DFT results

Formula	Symmetry	System	Functional	Result
MoN4Ta3	No. 10	As replacing N (next to 1 Mo and 5 Ta), 1 out of 16	r2SCAN	lattice constant a 5.122 Å; lattice constant b 2.960 Å; lattice constant c 5.848 Å; mean distance from the doped site to its 6 nearest neighbours 2.432 Å; change in volume per atom 5.026 %
Ca2MnSe3	No. 63	Ga replacing Mn, 1 out of 6	r2SCAN0	calculated gap between filled and empty levels 1.758 eV; net spin moment of the cell 24 μB; largest spin moment on one atom 4.451 μB